First-principles data

Compound, Symmetry, Method, Remark, Result
C15H15CuN2O6P, P-1, r2SCAN+rVV10, -, E_VBM − E_VBM(opposite spin) 0.03 eV; spin splitting between the conduction band edges 0.28 eV
Ba3PuZr2O9, P-3m1, r2SCAN shifted to the HSE06 gap, -, index of refraction at 589 nm for light polarized perpendicular to the c-axis 1.99; refractive index for 589 nm light polarised parallel to the c-axis 2.01
CaCu2SiSe4, I-42m, r2SCAN meta-GGA, -, modulus of rigidity (G) 12.8 GPa; Young modulus 35.6 GPa; Poisson ratio 0.39; crystallographic density Dx 4.60 g/cm^3; bulk modulus −V(∂P/∂V) 48.2 GPa; A^U 1.7
AlSiO3, P-31m, r2SCAN meta-GGA, -, energy separation between the two highest valence bands 1.26 eV
PdAuBr4, P-1, r2SCAN+rVV10, -, net magnetization 0.00 μB per atom
C6H7IN2S, P-1, r2SCAN+rVV10 shifted to the HSE06 gap, -, "n(589 nm) at 17° from the a axis 1.89; refractive index at 589 nm in a direction 6° from the b axis 2.18; n (λ = 589 nm, E nearly ⊥ ab) 2.38"
Cs2RuCl5F, I4mm, r2SCAN+rVV10, -, m* of holes parallel to the (001) plane 2.5 m_e
Mg30AlVO32, P4/mmm, r2SCAN+U, -, μ0M 0.059 T; electron spin polarisation at εF 2 %
Li3DyEr2S6, C2/m, r2SCAN meta-GGA, -, electron effective mass along the b axis 0.43 m_e; electron effective mass me* along the a direction 0.43 m_e; me* (⊥ ab) 0.55 m_e
TiWP2, P-3m1, r2SCAN meta-GGA, -, absorption cross section per unit volume of a small sphere in water from 400 to 700 nm 13 μm²/μm³; absorption cross section per unit volume of a small sphere in water from 700 to 1350 nm 4.2 μm²/μm³
Pd6CuSb2, C2/m, r2SCAN meta-GGA, -, total DOS at the Fermi energy calculated with SOC 0.38 per eV per atom
TiNb14Pt, Cmmm, r2SCAN meta-GGA, -, total DOS at the Fermi energy calculated with SOC 1.12 per eV per atom; cohesion energy calculated with SO coupling 6.28 eV per atom
ZrCuGa5, P4/mmm, r2SCAN meta-GGA, -, average Bader charge of Zr 1.34 e; average Bader charge of Cu -0.32 e; average Bader charge of Ga -0.21 e
BaPaNbO6, P-31c, r2SCAN meta-GGA, -, E above hull 53 meV atom⁻¹; crystal binding energy relative to isolated atoms 6.95 eV per atom; crystallographic density Dx 6.00 g/cm^3; formation energy with SOC -3.417 eV per atom
BaSrSiS4, P21/m, r2SCAN+rVV10, -, energy separation between the two highest valence bands 0.04 eV
SrMg9Au2, I41/amd, r2SCAN meta-GGA, -, average Bader volume of Sr 23.5 Å^3; average Bader volume of Mg 13.7 Å^3; average Bader volume of Au 59.5 Å^3
K2MnBr4Cl2, C2/m, r2SCAN+U+rVV10, -, shortest Mn–Cl bond length 2.28 Å; shortest Mn–Br bond length 2.48 Å; shortest K–Cl bond length 3.20 Å
CuAu2F8, P-1, r2SCAN+U+rVV10, -, V/N 13.2 Å³ per atom
FeTe6O13, P-1, r2SCAN+U, -, B/G ratio 1.79; speed of sound (longitudinal) 3.70 km/s; shear sound velocity 2.10 km/s; mean sound velocity vm 2.33 km/s; Debye characteristic temperature 284 K; lower limit of lattice thermal conductivity 0.74 W/mK
BaSrHfZrO6, F-43m, r2SCAN meta-GGA, -, bulk modulus K 161 GPa
CoIr, R-3m, r2SCAN meta-GGA, -, R(450 nm) 66 %; R(550 nm) 73 %; R(633 nm) 73 %; R(650 nm) 74 %
C8H8B2F4, P21/c, r2SCAN+rVV10, -, calculated band gap 3.18 eV
KAgTiBr6, P-31c, r2SCAN+rVV10, -, shortest Ti–Br bond length 2.52 Å; shortest Ag–Br bond length 2.84 Å; shortest K–Br bond length 3.21 Å
ScPd3Sn, Cmcm, r2SCAN meta-GGA, -, average Bader charge of Sc 1.64 e; average Bader charge of Pd -0.69 e; average Bader charge of Sn 0.42 e
BaEuSn, Pnma, r2SCAN meta-GGA, -, largest spin magnetic moment in an atom-centered sphere 6.95 Bohr magnetons; mean spin splitting ⟨ΔEs⟩ of the filled bands (topmost 1 eV) 0.004 eV; average spin splitting in the lowest 1 eV of unoccupied states 0.028 eV; relative energy of the lowest-lying non-altermagnetic spin structure (lowest altermagnet taken as zero) 2.4 meV per magnetic atom
La3Ag3Ga2, Cmcm, r2SCAN meta-GGA, -, n(Ga 4s) per atom summed over filled states 1.3; barycentre of the filled part of the Ga 4s band referenced to the Fermi energy -6.19 eV; n(Ga 4p) per atom summed over filled states 2.4; barycentre of the filled part of the Ga 4p band referenced to the Fermi energy -1.73 eV
LiMnF4, I41md, r2SCAN+U shifted to the HSE06 gap, -, refractive index n (λ → ∞) 1.55; high-frequency relative permittivity 2.41; refractive index at a wavelength of 589 nm 1.58; Δn (long-wavelength limit) 0.077; birefringence Δn at 589 nm 0.079; reciprocal dispersive power 27
BaMg2AgAu, I4mm, r2SCAN meta-GGA, -, R(450 nm) 71 %; R(550 nm) 69 %; R(633 nm) 71 %; R(650 nm) 72 %
Sr4CaAg, P4/mmm, r2SCAN meta-GGA, "metallic, and in good metals electrons carry most of the heat", B/G ratio 2.63; speed of sound (longitudinal) 2.81 km/s; shear sound velocity 1.41 km/s; mean sound velocity vm 1.58 km/s; Debye characteristic temperature 133 K; lower limit of lattice thermal conductivity 0.25 W/mK
LaMgIn6, P4/mmm, r2SCAN meta-GGA, "metallic, and in good metals electrons carry most of the heat", B/G ratio 5.58; speed of sound (longitudinal) 2.97 km/s; shear sound velocity 1.13 km/s; mean sound velocity vm 1.28 km/s; Debye characteristic temperature 129 K; lower limit of lattice thermal conductivity 0.33 W/mK
YAgAu, Cmcm, r2SCAN meta-GGA, -, stiffness coefficient c44 20.8 GPa; stiffness coefficient c55 20.2 GPa; stiffness coefficient c66 33.0 GPa
Ta4Mo3, I4/mmm, r2SCAN meta-GGA, -, interband ε2 at 3 eV 20; interband ε2 at 5 eV 18